{"formula": "clean Ru(0001)", "case": "etch step NF3(g) → F (on 2 Ru) + 2 F (each on 3 Ru) + N (on 1 Ru) (NF3 breaking its N-F bond), 1.01 nm² cell", "xc": "r2SCAN+rVV10", "Bader atomic charge of the reacting ruthenium atom in the transition-state structure [e]": 0.00, "Bader atomic charge of the reacting nitrogen atom in the transition-state structure [e]": 0.60, "Bader atomic charge of the reacting fluorine atom in the transition-state structure [e]": -0.33}
{"formula": "clean Pt(111)", "case": "reaction Ru(tmm)(CO)3 → Ru(tmm)(CO)2* + CO* (Ru(tmm)(CO)3 = tricarbonyl(trimethylenemethane)ruthenium) at a full inhibitor layer of (dimethylamino)trimethylsilane (bound by SiMe3(NMe2) → SiC5H14N* + ½ H2; 1.8 per nm²), less one molecule per cell,, 1.67 nm² cell", "xc": "r2SCAN+rVV10", "QTAIM charge of the reacting Ru atom at the transition state [e]": 0.69, "QTAIM charge of the reacting C atom at the transition state [e]": 1.03}